Simulation summary

We ran PBEsol on the (100) surface of BaCO3 (C2/m) (6.7 Å film) and found that its avg. NN distance rNN is 1.553 Å, its vertical distance between the film's topmost and bottommost nuclei is 5.386 Å and its shortest interatomic distance d_min is 1.258 Å.
When a (100)-oriented NiCu surface (C2/m) (8.1 Å thick) is calculated with PBEsol, the avg. NN distance rNN is 2.431 Å, the vertical distance between the film's topmost and bottommost nuclei is 6.154 Å and the shortest interatomic distance d_min is 2.397 Å.
When the (11-20) surface of SiC (P63/mmc) (4.3 Å film) is calculated with PBEsol, the avg. NN distance rNN is 1.892 Å, the vertical distance between the film's topmost and bottommost nuclei is 3.022 Å and the shortest interatomic distance d_min is 1.862 Å.
When a (10-10) slab of silver chloride (AgCl) (P6_3mc) (7.3 Å thick) is calculated with PBEsol, the avg. NN distance rNN is 2.478 Å, the vertical distance between the film's topmost and bottommost nuclei is 3.708 Å and the shortest interatomic distance d_min is 2.423 Å.